Simulation summary

formula; space group; case; functional; result
1T-HfSe2; P-3m1, #164; +4.5% shear, axes [1-100] and [0001]; LDA; "energy relative to the unstrained cell 2.247 meV/atom; shear stress 0.644 GPa"
La3InS; Pm-3m, #221; -; r²SCAN-L; density of states within about 0.2 eV of the Fermi level 0.622 states/eV per atom